Simulation summary

Task: estimate the GGA-PBEsol result for Ir substituting for Rh (IrRh) in EuRhAl$_4$Si$_2$ (space group P4/mmm, tetragonal) (1 in 4).
Answer: density of states within about 0.4 eV of the Fermi level 0.545 states/eV per atom, spin polarisation near the Fermi level 53.19 %, net spin moment of the cell 27.31 μB and largest spin moment on one atom 6.737 μB

Task: estimate the GGA-PBEsol result for Nb substituting for Zr (NbZr) in Zr$_2$Rh$_2$Ag (space group P4/mbm, tetragonal) (1 in 12).
Answer: density of states within about 0.4 eV of the Fermi level 0.708 states/eV per atom